{"compound": "Ta2Ni3Se8", "space_group": "Pbam", "method": "perturbation theory (r2SCAN)", "ion-clamped dielectric constant passed to AMSET": 14.5}
{"compound": "Pb₅Ti₅O₁₄", "space_group": "P1", "method": "perturbation theory (r2SCAN+U)", "ion-clamped dielectric constant passed to AMSET": 7.2}
{"compound": "LaRhSe3", "space_group": "Pnma", "method": "perturbation theory (r2SCAN)", "ion-clamped dielectric constant passed to AMSET": 16.7}
{"compound": "K₂GeP₂", "space_group": "Ibam", "method": "perturbation theory (r2SCAN)", "ion-clamped dielectric constant passed to AMSET": 5.4}
{"compound": "MoTeSe", "space_group": "P-3m1", "method": "perturbation theory (r2SCAN)", "ion-clamped dielectric constant passed to AMSET": 14.2}
{"compound": "Ca3Ga2P4", "space_group": "C2/c", "method": "perturbation theory (r2SCAN)", "ion-clamped dielectric constant passed to AMSET": 8.7}
{"compound": "Zn₂GeS₄", "space_group": "I-4", "system": "temperature: 300, bands: hse06, carriers: electrons, doping: 19", "method": "perturbation theory (r2SCAN)", "ion-clamped dielectric constant passed to AMSET": 5.7}
{"compound": "AgZn2InTe4", "space_group": "I-4", "system": "temperature: 900, bands: hse06, carriers: electrons, doping: 19", "method": "perturbation theory (r2SCAN)", "ion-clamped dielectric constant passed to AMSET": 8.8}
{"compound": "Tl₂Cu₂SnS₄", "space_group": "Ibam", "method": "perturbation theory (r2SCAN)", "ion-clamped dielectric constant passed to AMSET": 9.5}
{"compound": "Sr₄BiNTe", "space_group": "I4mm", "method": "perturbation theory (r2SCAN)", "ion-clamped dielectric constant passed to AMSET": 7.2}
{"compound": "Zn₂Al₂S₅", "space_group": "P2₁", "system": "temperature: 300, bands: hse06, carriers: electrons, doping: 19", "method": "perturbation theory (r2SCAN)", "ion-clamped dielectric constant passed to AMSET": 4.8}
{"compound": "GaNbI₈", "space_group": "C2/m", "system": "temperature: 600, bands: hse06, carriers: holes, doping: 19", "method": "perturbation theory (r2SCAN+U)", "ion-clamped dielectric constant passed to AMSET": 4.9}
{"compound": "Ag₂CdSiTe₄", "space_group": "I-4", "system": "temperature: 600, bands: hse06, carriers: holes, doping: 19", "method": "perturbation theory (r2SCAN)", "ion-clamped dielectric constant passed to AMSET": 9.1}
{"compound": "tetradymite (Bi₂Te₂S)", "method": "perturbation theory (r2SCAN)", "ion-clamped dielectric constant passed to AMSET": 17.1}
{"compound": "BiRhS", "space_group": "P213", "method": "perturbation theory (r2SCAN)", "ion-clamped dielectric constant passed to AMSET": 24.3}
{"compound": "chalcopyrite CdSiAs2", "space_group": "I-42d", "method": "perturbation theory (r2SCAN)", "ion-clamped dielectric constant passed to AMSET": 11.3}
{"compound": "Ba2ZnWO6", "space_group": "Fm-3m", "method": "perturbation theory (r2SCAN+U)", "ion-clamped dielectric constant passed to AMSET": 4.5}
{"compound": "CdBeS₂", "space_group": "Pna2₁", "method": "perturbation theory (r2SCAN)", "ion-clamped dielectric constant passed to AMSET": 5.3}
{"compound": "cinnabar (HgS)", "space_group": "P3221", "method": "perturbation theory (r2SCAN)", "ion-clamped dielectric constant passed to AMSET": 7.6}
{"compound": "Cu2Al2Te3S", "space_group": "C2", "method": "perturbation theory (r2SCAN)", "ion-clamped dielectric constant passed to AMSET": 8.1}
{"compound": "B1 CaPo", "system": "temperature: 300, bands: hse06, carriers: holes, doping: 19", "method": "perturbation theory (r2SCAN)", "ion-clamped dielectric constant passed to AMSET": 6.8}
{"compound": "ZrI2", "space_group": "R3m", "method": "perturbation theory (r2SCAN)", "ion-clamped dielectric constant passed to AMSET": 11.4}
{"compound": "Cu₂In₂Te₃S", "space_group": "C2", "method": "perturbation theory (r2SCAN)", "ion-clamped dielectric constant passed to AMSET": 11.3}
{"compound": "LaGaSe₂", "space_group": "R-3m", "system": "temperature: 300, bands: hse06, carriers: electrons, doping: 19", "method": "perturbation theory (r2SCAN)", "ion-clamped dielectric constant passed to AMSET": 8.2}